Computed values

With DFT (r2SCAN), we obtain for Zr2Nb4Pb [I4/mmm] a density of 8.96 g/cm³, an energy above competing phases of 94 meV/atom, a cohesive energy of 5.73 eV/atom and a states at Fermi level of 0.95 per eV per atom. Calculations on LuHfTaO3 [P-6] (temperature: 300) with Boltzmann equation in the hybrid HSE06 yield a mean lattice thermal conductivity in HSE06 at 300 K of 18.6 W/(m K), a lattice thermal conductivity in its worst direction at 300 K by the Boltzmann equation in HSE06 of 16.13 W/(m K), a ratio of the best direction's lattice thermal conductivity to the worst's at 300 K by the Boltzmann equation in HSE06 of 1.46, a mean width of the phonons, as a share of their frequency, at 300 K by the Boltzmann equation in HSE06 of 1.03 % and a share of the lattice thermal conductivity that is tunnelling between modes at 300 K by the Boltzmann equation in HSE06 of 0.82 %.